{"compound": "Ga adatom on free-standing 1H-TaS2 monolayer with a Ta monovacancy", "system": "at the transition state for passing through", "method": "rev-vdW-DF2", "distance from the sheet's mid-plane [Å]": 2.66, "Bader charge of Ga [e]": 0.74, "Hirshfeld moment of Ga [μB]": 0.00, "net spin moment [μB]": 0, "shortest Ga-S distance [Å]": 2.34, "deformation energy of the sheet [eV]": 0.62}
{"compound": "bare W(110)", "system": "bis(cyclopentadienyl)dihydridomolybdenum adsorbed on a full inhibitor layer of acetylacetone (enol) (bound by Hacac → C5H7O2* + ½ H2; 2.7 per nm²), less one molecule per cell,, 1.48 nm² cell", "method": "transition-state theory on rev-vdW-DF2//r2SCAN+rVV10", "remark": "not checked against measurements; with estimated vibrations", "Arrhenius activation energy of molecular desorption (250 °C) [eV]": 2.21, "log10 of the rate constant of molecular desorption in s⁻¹ (150 °C)": -8.5, "log10 of the rate constant of molecular desorption in s⁻¹ (250 °C)": -3.4, "log10 of the rate constant of molecular desorption in s⁻¹ (350 °C)": 0.0}
{"compound": "isolated slab with 6 metal-atom layers built from bulk antipolar Pbca HfO2 in the (001) orientation", "system": "indexed on a 10.0 × 5.2 × 5.0 Å cell, with 2 H2O taken up on each face per 52 Å² cell", "method": "LDA on r2SCAN+rVV10 geometries", "remark": "the same calculation in r2SCAN+rVV10 missed its lab check", "surface energy (mean of both faces, relative to the crystal and free H2O at 0 K) [J/m2]": 0.79, "energy change from the bare film (per H2O taken up, negative if favorable) [eV]": -1.989}
{"compound": "cubic molybdenum", "space_group": "Im-3m, no. 229", "system": "coherent twin boundary with (112) as the twin plane, under 3% compressive strain along the plane's normal, counting the work against that constant stress", "method": "LDA on r2SCAN geometries", "remark": "not checked against measurements", "fault energy [mJ/m²]": 676}
{"compound": "amorphous InGaZnO4 surface at a coverage of 6.9 OH per nm²", "system": "surface Ga atom (bonded to 4 O; 4.7 Å below the adsorbate-free surface's top heavy atom) beside the adsorbed product of the step O-Mg(C5H5)* + H2O → O-Mg(OH)* + CpH (earlier: MgCp2 binds at O-H and loses Cp as CpH), coverage 0.86 per nm²", "method": "r2SCAN on r2SCAN+rVV10 geometries", "remark": "one small patch, and a learned potential made the glass; the surface is metastable, as it has a lower form; the product may have lower forms", "Bader charge of Ga (ground state) [e]": 1.90, "Bader charge of Ga (with the core hole, counting its charge) [e]": 2.26}
{"compound": "gas-phase reaction AlMe2(NHiPr) → AlMe2(NH2) + propene", "method": "ωB97M-V//PBE0-D3(BJ)", "remark": "not checked against measurements", "activation enthalpy at 298 K (one step) [kJ/mol]": 300.2, "Gibbs energy of activation at 298 K and 1 bar (one step) [kJ/mol]": 302, "Gibbs energy of activation at 500 K and 1 bar (one step) [kJ/mol]": 302, "Gibbs energy of activation at 700 K and 1 bar (one step) [kJ/mol]": 302}
{"compound": "clean copper (111) surface", "system": "reaction C4H4N* + H2O → pyrrole + OH* at a full inhibitor layer of pyrrole (bound by pyrrole → C4H4N* + ½ H2; 4.0 per nm²), 1.48 nm² cell, gas at 10 Pa", "method": "transition-state theory on rev-vdW-DF2//r2SCAN+rVV10", "remark": "r2SCAN+rVV10 missed its lab check on layers' densities and losses; includes a rearrangement of the surface; other bonds change too; the loss may only thin the layer", "log10 of the net rate per site in s⁻¹, ignoring competing reactions (150 °C)": -0.9, "log10 of the net rate per site in s⁻¹, ignoring competing reactions (250 °C)": 0.4, "log10 of the net rate per site in s⁻¹, ignoring competing reactions (350 °C)": 1.2, "log10 of the net rate per site in s⁻¹, ignoring competing reactions (450 °C)": 1.7}
{"compound": "reaction Au(CO)(g) → Au(g) + CO(g)", "method": "r2SCAN-D4//ωB97X-D3(BJ)", "remark": "not checked against measurements", "bond dissociation energy at 0 K [eV]": 1.09}